Computed values

According to PBE0-D3(BJ)/SMD//B3LYP-D4, the aqueous cleavage of the Si-N bond of Si(OH)3-N(SiH3)2 (a cluster model of silicon nitride) by HF (3 further explicit waters, etchant at 1 mol/L, associative path) (remark: this method missed its lab check; the change with temperature is unreliable; ωB97M-V's Si-N barriers are far below those from measured etch rates) has a log10 of the per-bond transition state theory rate in s⁻¹ at 80 °C in 1 M etchant of 1.8.
According to ωB97M-V/C-PCM//B3LYP-D4, aqueous Si-O bond scission in Si(CH3)3-OSiH3 (low-k OSG cluster model) by 2 HF (3 further explicit waters, etchant at 1 mol/L, its parts already together, direct path with no adduct) (remark: this method missed its lab check; the change with temperature is unreliable) has a base-10 logarithm of the per-bond Eyring rate in s⁻¹ at 80 °C and a pre-associated etchant concentration of 1 mol L⁻¹ of -3.6.